Computed values

Within r²SCAN, an O atom (bonded to 1 Ga and 2 Zn; 1.58 Å from the defect) at interstitial H (charge -1; as a hydroxyl; nearest metals Zn at 2.4 Å, Ga at 2.4 Å, Zn at 2.4 Å, Zn at 2.7 Å and Zn at 2.7 Å) in amorphous Ga-Zn mixed oxide with a molar Ga-to-Zn ratio of 1:2 (remark: such values missed their lab check; a learned potential made the glass; metals trap two of the electrons, and in HSE06 such forms are almost never as stable as charge +1) is found to have a ¹⁷O C_Q of 3.57 MHz and an electric field gradient asymmetry parameter of 0.82.
An ordered monolayer of the phosphonic acid C12H27O3P (R-PO(OH)2 → RPO3H* + ½ H2, R = dodecyl) on pristine TiN(100) was studied in BEEF-vdW on rev-vdW-DF2 geometries (remark: not checked against measurements; a small difference, which magnifies errors), where its differential reaction energy per molecule from 3.20 to 3.74 molecules/nm² (negative = favorable) equals -1.6 eV and its differential reaction energy per molecule from 3.74 to 4.48 molecules/nm² (negative = favorable) equals -4.5 eV.
Within GGA-PBEsol, In migration by the vacancy mechanism in Mo in Im-3m (path: the lowest for long-range travel, on Mo's site, paired with a vacancy of Mo) (remark: this method missed its lab check) is found to have a migration energy E<sub>m</sub> at ΔV/V<sub>0</sub> = -1.5% (hydrostatic) of 1.565 eV, a migration energy E<sub>m</sub> at ΔV/V<sub>0</sub> = +1.5% (hydrostatic) of 1.558 eV, an E<sub>m</sub> at -2% biaxial (110) in-plane strain, most favourable orientation of 1.465 eV, an E<sub>m</sub> at +2% biaxial (110) in-plane strain, most favourable orientation of 1.496 eV, a minimum hopping barrier among orientations at ε = -1% under uniaxial stress σ ∥ [100] of 1.545 eV and a minimum hopping barrier among orientations at ε = +1% under uniaxial stress σ ∥ [100] of 1.548 eV.
The (100) surface of MoSi2 in I4/mmm (C11b structure, 16.0 Å slab, relaxed in the 1×1 cell, cut between atomic planes 1.60 Å apart, with Mo and Si outermost on both sides, for the Mo atom 0.04 Å below the outermost atom) was studied in r²SCAN, where its atomic displacement along the outward surface normal from the bulk-truncated position equals -0.13 Å, its displacement parallel to the surface from the ideal bulk site equals 0.00 Å, its partial charge from Bader analysis equals 0.08 e and its minimum Mo-Si distance equals 2.507 Å.
Within HSE, Fe on Ga's site in wurtzite GaN in P63mc (charge -1, spin 2, about Cs symmetry, nucleus: N with 3 Ga at 1.90 to 1.91 Å and 1 Fe at 2.06 Å, 2.06 Å from the atom with the most spin) is found to have an a<sub>iso</sub>(¹⁴N) of 2.85 MHz, a ¹⁴N anisotropic hyperfine constant b (A∥ = a + 2b) of 0.54 MHz, a C<sub>Q</sub>(¹⁴N) of -1.32 MHz, an asymmetry parameter η of 0.14, a N↑ − N↓ in the atom's Voronoi cell of 0.054 electrons and an atomic s spin population ρ<sub>s</sub> (PAW sphere) of 0.004 electrons.
perovskite-phase SrTiO<sub>3</sub> with 2 scandium substituted for titanium and 1 oxygen vacancy for every 4 formula units (Cm symmetry, lowest in energy of the configurations tested, zero-stress cell, axes a<sub>pc</sub> ≤ b<sub>pc</sub> ≤ c<sub>pc</sub>, single domain at constant strain and 0 K) was studied in LDA (remark: the same calculation in r2SCAN+rVV10 missed its lab check; the cell is polar, so this may be a frozen ferroelectric's response; omits the quantum motion that keeps real SrTiO3 non-polar), where its directionally averaged static relative permittivity ε<sub>r</sub> equals 30.2, its static relative permittivity along the a axis equals 28.5, its static permittivity ε<sub>b</sub> equals 31.5 and its c-axis static dielectric constant equals 30.7.
An In atom (with a share of the trapped electrons; neighbours O at 2.07, 2.21, 2.21, 2.38 and 2.42 Å; nearest metal Ga at 2.86 Å; 1.81 Å from the defect) at an O vacancy holding one H (charge -1; as H on metal; the missing O was bonded to 4 In; nearest metals Ga at 1.7 Å, In at 1.7 Å, In at 1.8 Å, In at 3.2 Å and Zn at 3.6 Å) in amorphous In-Ga-Zn oxide (In:Ga:Zn = 4:1:1) was studied in LAK on r2SCAN geometries (remark: such values missed their lab check, which had only other elements; a learned potential made the glass; it may ionize in a larger cell; metals trap two of the electrons, and in HSE06 such forms are almost never as stable as charge +1; the sign means little, as η is near 1), where its ¹¹⁵In NMR quadrupolar coupling parameter C_Q equals -129 MHz and its electric field gradient asymmetry parameter equals 0.87.
the aqueous cleavage of the Si-H bond of Si(SiH3)(PH2)(OH)-H (a cluster model of silicon with phosphorus) by OH⁻ (3 further explicit waters, etchant at 1 mol/L, associative path) was studied in ωB97M-V/SMD//B3LYP-D4 (remark: this method missed its lab check), where its ΔG<sub>RC</sub> relative to isolated reactants (T = 25 °C) equals -16.4 kJ/mol, its Gibbs free energy difference ΔG at 25 °C of transition state 1 (Si-O formation accompanied by H transfer) with respect to the sum of the isolated reactants equals 35.8 kJ/mol, its Gibbs free energy of the first intermediate (adduct) relative to the separated reactants at 25 °C equals -0.5 kJ/mol, its Gibbs energy at 25 °C of the second transition state, where the silicon–hydrogen bond breaks, referenced to infinitely separated reactants equals 37.1 kJ/mol, its free energy of intermediate 2, with the bond cleaved and a new group on the centre, relative to the isolated reactants at 25 °C equals 20.3 kJ/mol and its Gibbs free energy of TS3 (H transfer) relative to the separated reactants at 25 °C equals 20.3 kJ/mol.
Within r2SCAN+rVV10//rev-vdW-DF2, the reaction O2* → 2 O* on Al-terminated RuAl(100) precovered with 16.7 O per nm² (surface cell area 1.07 nm²) (remark: the same calculation in rev-vdW-DF2 missed its lab check on clean surfaces' barriers; the surface itself rearranges; the layer rearranges into a lower form than its reference; it may split as it lands; the layer has a lower arrangement that the search missed; the barrier may be too high, as the path starts above the reactants' lowest state; counts from the reactant's rearranged layer; the top may be too high, as its layer is in a higher form than the reactant's; no saddle was found on the path) is found to have a forward barrier on the proposed reaction coordinate, measured from the adsorbed reactant of 0.37 eV.
aqueous HSO3⁻ (singlet, protonated at O; ligand, in any protonation state: sulfite) was studied in ωB97M-V/SMD//B3LYP-D4 with no outer waters, where its IAO charge on the most negative donor atom equals -1.08 e and its IAO charge on the most positive H equals 0.393 e.
Within CCSD(T)//ωB97X-D3(BJ), the electron-induced dipolar dissociation of gaseous NbF<sub>3</sub> into F⁻ and NbF<sub>2</sub>⁺ (remark: not checked against measurements; a ground state's spin is unsure) is found to have a thermodynamic threshold (T = 0 K) of 10.48 eV.
An O atom (bonded to C; one of 2 alike) of intact adsorbed Mo(CO)6 on clean, distorted cubic TaN(100) surface (0.65 nm⁻² coverage) was studied in r2SCAN+rVV10 (remark: the thin slab distorts; the surface is metastable, as it has a lower form), where its O–C bond length equals 1.14 Å and its height along the surface normal, measured from the adsorbate-free slab's topmost heavy atom equals 4.6 Å.